Simulation summary

| Crystal | Space group | System | Method | Remark | net magnetization [μB per atom] |
|---|---|---|---|---|---|
| W5CoRu5Pt | #44 | cell parameters taken from Nb5CoRu5Pt | HSE06 hybrid DFT | - | 0.3 |
| corundum-type vanadium sesquioxide | - | [0001]–[11-20] shear strain: +3.38% | r2SCAN meta-GGA | - | 0.8 |
| Ru3Ag2Mn7 | #156 | - | r2SCAN meta-GGA | doubtful | 1.9 |
| Ca2IrInO6 | C2/m | - | vdW-DF-C09 | - | 0.2 |
| CrFe3 | #123 | - | DFT (PBEsol) | - | 1.5 |
| CoRh2Se4 | #12 | - | DFT (PBEsol) | - | 0.1 |
| SrCuF6 | R-3m | - | DFT (PBEsol) | doubtful | 0.1 |
| UAgAl | #194 | - | WC | - | 0.9 |